{"formula": "tetragonal Cs3Cu2Cl3IBr", "sg": "I-4m2, No. 119", "xc": "PET-MAD-S 1.6 (machine-learned potential)", "lowest optical-branch frequency at the BZ center (negative for an imaginary mode) [cm-1]": -36.79}
{"formula": "Cu2NiSn", "sg": "P4/mmm", "xc": "MACE-MPA-0 (machine-learned potential)", "lowest optical-branch frequency at the BZ center (negative for an imaginary mode) [cm-1]": 100.3}
{"formula": "LaCoGa6", "sg": "P4/mmm", "xc": "PET-OMat-S (machine-learned potential)", "lowest optical-branch frequency at the BZ center (negative for an imaginary mode) [cm-1]": 64.21}
{"formula": "tetragonal In2SiO", "sg": "I-42d, No. 122", "xc": "SevenNet-l3i5 (machine-learned potential)", "lowest optical-branch frequency at the BZ center (negative for an imaginary mode) [cm-1]": 66.73}
{"formula": "hexagonal Sr2Au2AsSb", "sg": "P-6m2, No. 187", "xc": "MACE-MPA-0 (machine-learned potential)", "lowest optical-branch frequency at the BZ center (negative for an imaginary mode) [cm-1]": 31.14}
{"formula": "trigonal Sc6O", "sg": "P-31m, No. 162", "xc": "SevenNet-l3i5 (machine-learned potential)", "lowest optical-branch frequency at the BZ center (negative for an imaginary mode) [cm-1]": 122.9}
{"formula": "hexagonal ZrNbCrC", "sg": "P-6m2, No. 187", "xc": "PET-OMat-S (machine-learned potential)", "lowest optical-branch frequency at the BZ center (negative for an imaginary mode) [cm-1]": -66.23}
{"formula": "rhombohedral BaNi3", "sg": "R-3m, No. 166", "xc": "MACE-MPA-0 (machine-learned potential)", "lowest optical-branch frequency at the BZ center (negative for an imaginary mode) [cm-1]": 52.51}
{"formula": "Ti5In4Ge", "sg": "P4/mmm", "xc": "MACE-MPA-0 (machine-learned potential)", "lowest optical-branch frequency at the BZ center (negative for an imaginary mode) [cm-1]": 48.05}
{"formula": "VAg6In", "sg": "P4/mmm", "xc": "HSE06", "remark": "not the ground state", "lowest optical-branch frequency at the BZ center (negative for an imaginary mode) [cm-1]": -58.86}
{"formula": "orthorhombic CoNiInSb", "sg": "Pmma, No. 51", "xc": "MACE-MPA-0 (machine-learned potential)", "lowest optical-branch frequency at the BZ center (negative for an imaginary mode) [cm-1]": 49.96}
{"formula": "rhombohedral BiAt3", "sg": "R-3, No. 148", "xc": "rev-vdW-DF2", "lowest optical-branch frequency at the BZ center (negative for an imaginary mode) [cm-1]": 26.08}